First-principles data

interstitial H near the interface of GeO2 on Ge(111) (6.2 Å into the Ge from interface 1, bonded to 2 Ge at charge +1, bonded to 1 Ge at charge -1) was studied in HSE06 (remark: one site in one model; a metastable level; this method missed its lab check), where its transition level above valence band of amorphous GeO2 (0/-1) equals 3.38 eV and its transition level below conduction band of amorphous GeO2 (0/-1) equals 1.81 eV.